Q: What does r2SCAN molecular dynamics give for one impact of a neutral 25 eV He atom on bare (100) face of W (incident along the normal, on a line that passes 1.46 Å from W at the top and 1.59 Å from W at the top, slab at 0 K, at the moment of the greatest force on the projectile) (remark: one trajectory, not a mean)?
A: The force experienced by the projectile is 69.8 eV/Å, the internuclear distance between the projectile and the closest W atom is 1.07 Å, the projectile depth below the topmost host atom (negative if above) is 3.88 Å and the projectile kinetic energy is 0.75 eV.

Q: What does r2SCAN molecular dynamics give for one impact of a neutral 25 eV Ar atom on clean Si(100) surface with the p(2×2) buckled-dimer reconstruction (incident along the normal, aimed at a point 0.1 Å from the middle of the widest gap between the top atoms, on a line that passes 2.00 Å from Si 1.4 Å below the top and 0.10 Å from Si 2.7 Å below the top, slab at 0 K, at the moment of the greatest force on the projectile) (remark: one trajectory, not a mean)?
A: The force experienced by the projectile is 27.0 eV/Å, the internuclear distance between the projectile and the closest Si atom is 1.60 Å and the projectile kinetic energy is 7.10 eV.

Task: estimate the r2SCAN molecular dynamics result for one impact of a neutral 35 eV Ar atom on free sheet of graphene (incident along the normal, on a line that passes 1.10 Å from C at the top and 1.11 Å from C at the top, slab at 0 K, at the moment of the greatest force on the projectile) (remark: one trajectory, not a mean).
Answer: force experienced by the projectile 28.8 eV/Å, internuclear distance between the projectile and the closest C atom 1.72 Å, projectile depth below the topmost host atom (negative if above) -1.04 Å and projectile kinetic energy 12.97 eV

Task: estimate the r2SCAN molecular dynamics result for one impact of a neutral 6.8 eV Xe atom on bare Pt(111) (incident at 45° from the normal, on a line that passes 1.40 Å from Pt at the top and 1.12 Å from Pt at the top, slab at 0 K, at the moment of the greatest force on the projectile) (remark: one trajectory, not a mean).
Answer: force experienced by the projectile 8.1 eV/Å, internuclear distance between the projectile and the closest Pt atom 2.29 Å, projectile depth below the topmost host atom (negative if above) -1.78 Å and projectile kinetic energy 3.43 eV